First-principles data

orthorhombic Ga5As3Te3 (Pmm2) | Boltzmann equation in r2SCAN (remark: without scattering by electrons) | anisotropy factor κ_lat(max)/κ_lat(min) at T = 300 K from the BTE with the r2SCAN meta-GGA 2.43 | 300 K lattice thermal conductivity (LTC) in the lowest-κ direction from r2SCAN Boltzmann transport calculations 4.34 W m-1 K-1 | Tr(κ_L)/3 at 300 K from DFT (r2SCAN) and the Boltzmann transport equation 6.69 W m-1 K-1
NdIn3(BO3)4 (R32) | r2SCAN meta-GGA | ρ 5.25 g/cm³ | E_hull (compound itself excluded from the hull) 21 meV per atom